Compound & Space group & System & Theory & Result \\
\hline
BaSnS3 & #221 & pressurized to 12 GPa & vdW-DF-cx & bulk modulus K 110 GPa \\
WMo2CrC4 & Cm & - & DFT-r2SCAN & volume 9.9 Å3/atom \\